First-principles data

At the PBEsol level, Ir2ZnGa (space group I4/mmm) shows a density of states within about 0.4 eV of the Fermi level of 0.302 states/eV per atom.

According to HSE06, stannite ZnAg2GeS4 has a lowest optical phonon at the zone centre (negative if imaginary) of 51.10 cm⁻¹.

At the SCAN level, Ir2SrAs2 (space group I4/mmm, #139) shows a density of states within about 0.2 eV of the Fermi level of 0.395 states/eV per atom.

According to MACE-MPA-0 (machine-learned potential), SnSr6SiO2 (space group Fm-3m, #225) has a bulk modulus of 46 GPa.

At the PBEsol level, Ir3Pt3GeSi2 (space group P-62m, #189) (remark: without LO-TO splitting) shows a top optical phonon of 426 cm⁻¹.

According to PET-OMAD-S (machine-learned potential), Pb3Cd2S3Se2 (space group Imm2, #44) has a volume of 32 Å³ per atom.

According to SevenNet-l3i5 (machine-learned potential), AgScY (space group I4mm, #107) has a shear modulus (Hill average) of 18.00 GPa, a Young's modulus (Hill average) of 47.44 GPa, an elastic constant C11 of 63.00 GPa, an elastic constant C12 of 26.90 GPa, an elastic constant C13 of 37.15 GPa and an elastic constant C33 of 64.73 GPa.

At the LDA level, Sn2Pd2Ba (space group C2/m, #12) (remark: doubtful: it includes the strain energy of another functional's geometry) shows an energy of formation of -0.7 eV per atom.